DFT-PBEsol predicts that W2TaSiGe5 (Cm, No. 8) has a ρ of 11.60 g/cm3, an average nearest-neighbor distance of 2.671 Å, a cell parameter a of 12.44 Å, a unit-cell edge length b of 4.674 Å, a unit-cell edge length c of 4.724 Å and an interaxial angle β in the conventional cell of 101.6 °.